DFT results

orthorhombic holmium nickel silicide (Ho$_{2}$Ni$_{3}$Si$_{5}$) (Ibam, no. 72), (021)-oriented surface, no spin | DFT (r2SCAN) | work function φ 4.29 eV
hexagonal hafnium telluride (Hf$_{3}$Te$_{4}$) (P6$_{3}$/m, no. 176), (21$\bar{3}$1)-oriented surface | r²SCAN+rVV10 | work function φ 3.80 eV